{"compound": "Cr-Pd compound CrPd₈", "space_group": "I4/mmm, tetragonal", "system": "(110)-oriented surface", "method": "r²SCAN", "work function [eV]": 4.95}
{"compound": "NaCd11(CN2)12", "space_group": "C2/m", "system": "(33-1) surface", "method": "r²SCAN", "work function [eV]": 5.34}
{"compound": "La5Ge3", "space_group": "P63/mcm", "system": "(10-11) surface", "method": "GGA-PBEsol", "work function [eV]": 2.85}
{"compound": "Cu3Au-type Ag₃Au (110) surface", "method": "r²SCAN", "work function [eV]": 4.40}
{"compound": "Ba₈IrO₂ (barium iridium oxide)", "space_group": "C2/m, monoclinic", "system": "(021)-oriented surface", "method": "r2SCAN+rVV10", "work function [eV]": 2.31}
{"compound": "Nb4ZnSi", "space_group": "P4/mcc", "system": "(101) surface", "method": "r²SCAN", "work function [eV]": 4.02}
{"compound": "Nb₅Si₂As (111) surface", "space_group": "I4/mcm, tetragonal", "method": "r²SCAN", "work function [eV]": 4.03}
{"compound": "Gd-Mg-Cu compound GdMg₂Cu", "space_group": "Cmcm, orthorhombic", "system": "(010)-oriented surface", "method": "r²SCAN", "work function [eV]": 2.93}
{"compound": "Ti₂NiSi₂ (titanium nickel silicide)", "space_group": "C2/m, monoclinic", "system": "(31-1)-oriented surface, non-spin-polarized", "method": "r²SCAN", "work function [eV]": 4.39}
{"compound": "Ac-Pd-Al compound AcPd₂Al₅", "space_group": "Immm, orthorhombic", "system": "(121)-oriented surface", "method": "r²SCAN", "work function [eV]": 4.01}
{"compound": "Sc₃PN (001) surface", "space_group": "Pnma, orthorhombic", "method": "r²SCAN", "work function [eV]": 3.20}
{"compound": "half-Heusler MgNiSb (100) surface", "system": "non-spin-polarized", "method": "r²SCAN", "work function [eV]": 4.05}